{"compound": "Pd16Se7", "space_group": "I-43m", "method": "HSE", "computed E_gap [eV]": 0.0}
{"compound": "cadmium hafnate (CdHfO3)", "space_group": "Pnma", "system": "start: r²SCAN", "method": "GW (G₀W₀@r2SCAN)", "computed E_gap [eV]": 4.3}
{"compound": "ZnAlAsTe", "space_group": "R3m", "method": "HSE06+D3", "computed E_gap [eV]": 2.1}
{"compound": "Cs2TeBr2F4", "space_group": "P-1", "method": "HSE", "computed E_gap [eV]": 4.0}
{"compound": "U2Zr7C5N4", "space_group": "Immm", "method": "r²SCAN", "computed E_gap [eV]": 0.0}
{"compound": "Cs2NaAcH6", "space_group": "Fm-3m", "method": "DD-r2SCANH with spin-orbit coupling", "computed E_gap [eV]": 4.3}
{"compound": "NaInSnO4", "space_group": "Pmc21", "method": "HSE", "computed E_gap [eV]": 3.3}
{"compound": "K4Ge3Si16B4", "space_group": "P-43n", "method": "HSE", "computed E_gap [eV]": 1.7}